Calculated properties

According to transition-state theory on HSE06-D3(BJ)//r²SCAN+rVV10, the reaction Si-H* + Ru(EtCp)2 → Si-Ru(EtCp)* + EtCpH (Ru(EtCp)2 = bis(ethylcyclopentadienyl)ruthenium) at a full inhibitor layer of butanethiol (bound by BuSH + NH2* → C4H9S* + NH3; 3.4 per nm²), less one molecule per cell, on 2×1 reconstruction of Si(100) with one NH<sub>2</sub> and one H coadsorbed on each dimer and NH<sub>2</sub> at the same end of every dimer in a row (10 Pa gas pressure, 1.18 nm² cell) (remark: not checked against measurements; its electronic state is in doubt; the separated products may be too high; with estimated vibrations) has a −k<sub>B</sub> d ln k<sub>des</sub>/d(1/T) of the gaseous product at 250 °C of 1.23 eV and a log10 of the first-order rate constant for desorption of the gaseous product in s⁻¹ at 250 °C of 9.2.

At the transition-state theory on ωB97M-V//r²SCAN+rVV10 level, the reaction O-H* + Ru(EtCp)2 → O-Ru(EtCp)* + EtCpH (Ru(EtCp)2 = bis(ethylcyclopentadienyl)ruthenium) at a full inhibitor layer of (dimethylamino)dimethyl(3,3,3-trifluoropropyl)silane (bound by SiMe2(C2H4CF3)(NMe2) + H* → SiC5H10F3* + C2H7N; 2.1 per nm²), less one molecule per cell, on a-SiO<sub>2</sub> with an OH site density of 4.1 sites/nm² (10 Pa gas pressure, 1.45 nm² cell) (remark: not checked against measurements; one patch of a glass that a learned potential made; the slab has a lower form; with estimated vibrations) shows a −k<sub>B</sub> d ln k<sub>des</sub>/d(1/T) of the gaseous product at 250 °C of 1.24 eV and a log10 of the first-order rate constant for desorption of the gaseous product in s⁻¹ at 250 °C of 8.5.

At the transition-state theory on r²SCAN+rVV10 level, the reaction C4H11OSi* + H2 → SiMe3(OMe) + H* at a full inhibitor layer of methoxytrimethylsilane (bound by SiMe3(OMe) → SiC4H11O* + ½ H2; 2.5 per nm²) on bare (0001) face of ruthenium (10 Pa gas pressure, 1.57 nm² cell) (remark: this method missed its lab check on layers' densities and losses; some of the layer's molecules broke further as it was packed) shows a −k<sub>B</sub> d ln k<sub>des</sub>/d(1/T) of the gaseous product at 250 °C of 0.73 eV, a log10(ν<sub>des</sub> / s⁻¹) of the gaseous product at 250 °C of 18.0 and a log10 of the first-order rate constant for desorption of the gaseous product in s⁻¹ at 250 °C of 10.9.

At the transition-state theory on r²SCAN+rVV10 level, the reaction Mo(NMe2)3* + H2 → MoH(NMe2)2* + HNMe2 on amorphous MoO3 with 4.1 OH per nm² (a model of molybdenum's native oxide), carrying the product of O-H* + Mo(NMe2)4 → O-Mo(NMe2)3* + HNMe2 (1.46 nm² cell, gas at 10 Pa) (remark: not checked against measurements; a structure isn't fully relaxed; its electronic state is in doubt; one patch of a glass that a learned potential made; the precursor's own reaction is doubtful) shows a −k<sub>B</sub> d ln k<sub>des</sub>/d(1/T) of the gaseous product at 250 °C of 0.66 eV, a log10(ν<sub>des</sub> / s⁻¹) of the gaseous product at 250 °C of 17.2 and a log10 of the first-order rate constant for desorption of the gaseous product in s⁻¹ at 250 °C of 10.8.